First-principles data

At the GGA-PBEsol level, a (001) slab of Co2Sc3Zr2 (about 15 Å thick (on the ordered crystal's own axes), with Lu for the outermost Sc) shows a N(E) within ~0.2 eV of E_F of 1.286 states/eV per atom.
At the GGA-PBEsol level, rhombohedral Cr2GaN in R3m shows a N(E) within ~0.2 eV of E_F of 0.948 states/eV per atom, a mean Fermi velocity ⟨v_F⟩ of 2.369 10⁵ m/s, a spin polarisation in the vicinity of the Fermi level of 9.00 %, a Hill shear modulus of 79.08 GPa, a Young's modulus (Voigt–Reuss–Hill average) of 208.9 GPa and an elastic stiffness constant C11 of 271.3 GPa.